According to r2SCAN, PtZnO$_3$ in R-3 has a bulk elastic modulus of 182 GPa.
According to r2SCAN, the (201) surface of Hf2Ti3Si4 in P41212 has a specific surface energy of 2.33 J/m2.
At the HSE06 level, InMgAgSe$_3$ in P-4 shows a calculated E$_g$ (direct) of 1.61 eV and a calculated fundamental gap including spin–orbit effects of 1.53 eV.
According to r²SCAN+rVV10, the AlTi$_2$Si$_3$(115) surface in Amm2 has a specific surface energy of 2.01 J/m2.
At the HSE06 level, TaSmNaKO$_5$ in P4/nmm (remark: 4f levels left out) shows a calculated band gap of 5.08 eV.
According to r²SCAN, quasi-harmonic to first order, zinc-blende BeS has a mean linear thermal expansion coefficient at room temperature from r2SCAN of 6.6 ×10⁻⁶ K⁻¹, a mean linear CTE (300–1000 K, r2SCAN) of 8.9 ×10⁻⁶ K⁻¹, an average Grüneisen parameter at room temperature (r2SCAN) of 0.91 and a constant-volume thermal pressure coefficient at room temperature from the r2SCAN functional of 1.88 MPa/K.
At the the study of a defect (r²SCAN, along one configuration coordinate) level, Pb incorporated on the Ti sublattice in ordered Zr$_{0.75}$Ti$_{0.25}$O$_2$ in I-42m shows a defect emission linewidth (FWHM) at room temperature of 0.62 eV and a defect Huang-Rhys factor S of 17.2.
At the r2SCAN level, NiCaC in P4$_2$/mmc shows a calculated E$_g$ (direct) of 0.19 eV.
According to r²SCAN+rVV10, CaLa2Bi2 in P4/mbm has a shear modulus G of 33 GPa and a Young's modulus E of 80 GPa.
According to r2SCAN, HgAg$_2$GeS$_4$ in Pc has a density ρ of 5.53 g/cm^3, a signed distance to the hull of all other phases (positive above) of -9 meV per atom and a cohesive energy E$_c$ of 3.02 eV/atom. When HgAg2GeS4 (orthorhombic) is measured, the density is 5.629 g/cm³ (X-ray density).
At the r²SCAN+rVV10 level, the (010) face of fersmite (Nb$_2$CaO$_6$) (remark: about 0.6 eV less on a face of like energy) shows a semilocal EA of 3.74 eV and a semilocal ionization energy of 7.92 eV.
According to r2SCAN, Nb2VC2 in C2/m has a shear modulus G of 132 GPa and a Young's modulus E of 334 GPa.